1. free pair of neutral iodine and osmium atoms, lowest-energy electronic solution found, interaction potential in units of the bare nucleus–nucleus Coulomb energy: scalar-relativistic r2SCAN (remark: not checked against measurements; lacks spin-orbit coupling, which matters here) φ(r = 1.2 Å) 0.00279, φ(r = 1.3 Å) 0.00196, φ(r = 1.4 Å) 0.00136, φ(r = 1.5 Å) 0.000928, φ(r = 1.6 Å) 0.000613, φ(r = 1.8 Å) 0.000214
2. free pair of neutral rhodium and rhenium atoms, lowest-energy electronic solution found, interaction potential in units of the bare nucleus–nucleus Coulomb energy: scalar-relativistic r2SCAN (remark: not checked against measurements; lacks spin-orbit coupling, which matters here) φ(r = 1.1 Å) 0.00317, φ(r = 1.2 Å) 0.00207, φ(r = 1.3 Å) 0.00131, φ(r = 1.4 Å) 0.000799, φ(r = 1.5 Å) 0.000458, φ(r = 1.6 Å) 0.000234
3. free pair of neutral neon and silicon atoms, lowest-energy electronic solution found, interaction potential in units of the bare nucleus–nucleus Coulomb energy: scalar-relativistic r2SCAN (remark: not checked against measurements) φ(r = 0.1 Å) 0.520, φ(r = 0.125 Å) 0.456, φ(r = 0.15 Å) 0.405, φ(r = 0.2 Å) 0.323, φ(r = 0.25 Å) 0.256, φ(r = 0.3 Å) 0.204
4. free pair of neutral scandium and yttrium atoms, lowest-energy electronic solution found, interaction potential in units of the bare nucleus–nucleus Coulomb energy: scalar-relativistic r2SCAN (remark: not checked against measurements) φ(r = 0.25 Å) 0.185, φ(r = 0.3 Å) 0.146, φ(r = 0.35 Å) 0.118, φ(r = 0.4 Å) 0.0931, φ(r = 0.45 Å) 0.0744, φ(r = 0.5 Å) 0.0608
5. free pair of neutral germanium and antimony atoms, lowest-energy electronic solution found, interaction potential in units of the bare nucleus–nucleus Coulomb energy: scalar-relativistic r2SCAN (remark: not checked against measurements) φ(r = 0.7 Å) 0.0234, φ(r = 0.8 Å) 0.0163, φ(r = 0.9 Å) 0.0112, φ(r = 1 Å) 0.00763, φ(r = 1.1 Å) 0.00526, φ(r = 1.2 Å) 0.00366
6. free pair of neutral manganese and iron atoms, lowest-energy electronic solution found, interaction potential in units of the bare nucleus–nucleus Coulomb energy: scalar-relativistic r2SCAN (remark: not checked against measurements) φ(r = 1.1 Å) 0.00353, φ(r = 1.2 Å) 0.00210, φ(r = 1.3 Å) 0.00125, φ(r = 1.4 Å) 0.000772, φ(r = 1.5 Å) 0.000479, φ(r = 1.6 Å) 0.000334
7. an isolated pair of neutral Cd and Pt atoms, lowest electronic state found, the interaction energy over the bare nuclei's repulsion: scalar-relativistic r2SCAN (remark: not checked against measurements; lacks spin-orbit coupling, which matters here) φ(r = 1.8 Å) 0.000230, φ(r = 2 Å) 4.96e-05, φ(r = 2.2 Å) -2.92e-05, φ(r = 2.4 Å) -5.72e-05
8. an isolated pair of neutral Zr and Rh atoms, lowest electronic state found, the interaction energy over the bare nuclei's repulsion: scalar-relativistic r2SCAN (remark: not checked against measurements) φ(r = 0.7 Å) 0.0238, φ(r = 0.8 Å) 0.0162, φ(r = 0.9 Å) 0.0107
9. free pair of neutral potassium and barium atoms, lowest-energy electronic solution found, interaction potential in units of the bare nucleus–nucleus Coulomb energy: scalar-relativistic r2SCAN (remark: not checked against measurements) φ(r = 1.2 Å) 0.00725, φ(r = 1.3 Å) 0.00562, φ(r = 1.4 Å) 0.00439, φ(r = 1.5 Å) 0.00341, φ(r = 1.6 Å) 0.00267, φ(r = 1.8 Å) 0.00165
10. free pair of neutral lutetium and gold atoms, lowest-energy electronic solution found, interaction potential in units of the bare nucleus–nucleus Coulomb energy: scalar-relativistic r2SCAN (remark: not checked against measurements) φ(r = 1.6 Å) 0.000331, φ(r = 1.8 Å) 0.000105, φ(r = 2 Å) -1.28e-05, φ(r = 2.2 Å) -7.46e-05
11. an isolated pair of neutral Sr and Pb atoms, lowest electronic state found, the interaction energy over the bare nuclei's repulsion: scalar-relativistic r2SCAN (remark: not checked against measurements; lacks spin-orbit coupling, which matters here) φ(r = 1.8 Å) 0.000568, φ(r = 2 Å) 0.000305, φ(r = 2.2 Å) 0.000149, φ(r = 2.4 Å) 5.04e-05, φ(r = 2.6 Å) -2.74e-05, φ(r = 2.8 Å) -7.44e-05
12. an isolated pair of neutral Li and Sb atoms, lowest electronic state found, the interaction energy over the bare nuclei's repulsion: scalar-relativistic r2SCAN (remark: not checked against measurements) φ(r = 0.35 Å) 0.142, φ(r = 0.4 Å) 0.116, φ(r = 0.45 Å) 0.0962, φ(r = 0.5 Å) 0.0812, φ(r = 0.6 Å) 0.0592, φ(r = 0.7 Å) 0.0426
13. free pair of neutral cobalt and cadmium atoms, lowest-energy electronic solution found, interaction potential in units of the bare nucleus–nucleus Coulomb energy: scalar-relativistic r2SCAN (remark: not checked against measurements; r2SCAN's free Co atom has a configuration that isn't the lowest in CCSD(T)) φ(r = 1.6 Å) 0.000903, φ(r = 1.8 Å) 0.000365, φ(r = 2 Å) 9.59e-05, φ(r = 2.2 Å) -3.24e-05, φ(r = 2.4 Å) -8.51e-05
14. an isolated pair of neutral C and Tl atoms, lowest electronic state found, the interaction energy over the bare nuclei's repulsion: scalar-relativistic r2SCAN (remark: not checked against measurements) φ(r = 0.5 Å) 0.0566, φ(r = 0.6 Å) 0.0382, φ(r = 0.7 Å) 0.0258
15. free pair of neutral silver and hafnium atoms, lowest-energy electronic solution found, interaction potential in units of the bare nucleus–nucleus Coulomb energy: scalar-relativistic r2SCAN (remark: not checked against measurements) φ(r = 0.9 Å) 0.00719, φ(r = 1 Å) 0.00486
16. free pair of neutral iodine and lutetium atoms, lowest-energy electronic solution found, interaction potential in units of the bare nucleus–nucleus Coulomb energy: scalar-relativistic r2SCAN (remark: not checked against measurements) φ(r = 1.5 Å) 0.00111, φ(r = 1.6 Å) 0.000799, φ(r = 1.8 Å) 0.000358, φ(r = 2 Å) 9.52e-05, φ(r = 2.2 Å) -5.98e-05, φ(r = 2.4 Å) -0.000148